{"compound": "Mo(110) with one threefold-site O atom per two top-layer Mo atoms (2×1 periodicity)", "system": "surface Mo atom (bonded to 2 O and 10 Mo, and to C of the adsorbate; 1.1 Å below the adsorbate-free surface's top heavy atom) beside intact adsorbed RuCpEt(CO)2, adsorbed at an areal density of 0.89/nm²", "method": "PBEsol ΔSCF on r2SCAN+rVV10 geometries", "remark": "its lab check passed, but had no case like this", "core-level Mo 3d5/2 binding energy (from the Fermi level, calibrated to one measured line) [eV]": 228.25, "core-level Mo 3d5/2 binding-energy shift (relative to the substrate's own line) [eV]": 0.35}